SevenNet-l3i5 (machine-learned potential) run on La2YCl3 (space group C2/m, No. 12) (remark: doubtful: it includes the strain energy of another functional's geometry) finished: excess enthalpy over a mechanical mixture of R-3m YCl and R-3m LaCl = 36.56 meV/atom
r²SCAN+D3(BJ) run on La5YCl6 (space group Cm, No. 8) (remark: doubtful: the reference from which the result counts may be unsound) finished: excess enthalpy over a mechanical mixture of R-3m YCl and R-3m LaCl = -21.34 meV/atom